Formula; Space group; System; Functional; Remark; Result
orthorhombic Ba2CaTi3O9; Amm2; -1.5% biaxial strain in the (001) plane; DFT-PBE; -; "energy relative to the unstrained cell 6.044 meV/atom; mean in-plane stress, positive in tension -4.990 GPa"
thenardite (Na2SO4); Fddd; +1% uniaxial strain along [100]; DFT (LDA); -; "energy relative to the unstrained cell 0.242 meV/atom; uniaxial stress, positive in tension 0.793 GPa"
rhombohedral ordered Sn0.8Ge0.2Se0.2Te0.8; R3m; +2.4% biaxial strain in the (0001) plane; DFT-PBEsol; -; "energy relative to the unstrained cell 7.252 meV/atom; mean in-plane stress, positive in tension 1.662 GPa"
rhombohedral ordered ZnSn0.5Ge0.5O3; R3; -1.2% biaxial strain in the (0001) plane; PET-OMat-S (machine-learned potential); -; "energy relative to the unstrained cell 3.537 meV/atom; mean in-plane stress, positive in tension -4.314 GPa"
Ga2AsSb; Pmm2; +2% biaxial strain in the (001) plane, other dimensions held; CHGNet 0.3.0 (machine-learned potential); -; "energy relative to the unstrained cell 5.082 meV/atom; mean in-plane stress, positive in tension 1.493 GPa"
orthorhombic PtNi3Si4; Cmc21; +1.6% uniaxial strain along [010]; GFN1-xTB (tight binding); doubtful: it relaxed to a cell whose proportions differ from the given one's by over 8%; "energy relative to the unstrained cell 0.838 meV/atom; uniaxial stress, positive in tension 0.896 GPa"
hexagonal ordered W0.75Mo0.25S2; P-6m2; +1.5% biaxial strain in the (0001) plane; GFN1-xTB (tight binding); -; "energy relative to the unstrained cell 5.259 meV/atom; mean in-plane stress, positive in tension 3.203 GPa"
triclinic ordered ZnSn0.25Ge0.25Si0.5N2; P1; -3% biaxial strain in the (001) plane, other dimensions held; DFT-PBE; -; "energy relative to the unstrained cell 28.57 meV/atom; mean in-plane stress, positive in tension -13.73 GPa"
tetragonal ordered Sn0.5Ge0.25Si0.25; P-4m2; +0.5% uniaxial strain along [110]; DFT-r2SCAN; -; "energy relative to the unstrained cell 0.140 meV/atom; uniaxial stress, positive in tension 0.377 GPa"
Cu5NiSn2; Amm2; -3% biaxial strain in the (010) plane; DFT-PBEsol; doubtful; energy relative to the unstrained cell 11.34 meV/atom
monoclinic antimony trisulfide; C2/m; -1.5% uniaxial strain along [100]; revPBE+D3(BJ); -; "energy relative to the unstrained cell 0.650 meV/atom; uniaxial stress, positive in tension -0.637 GPa"
cubic YScAuGa; P-43m; -1.6% biaxial strain in the (001) plane; DFT-PBEsol; -; "energy relative to the unstrained cell 2.333 meV/atom; mean in-plane stress, positive in tension -1.093 GPa"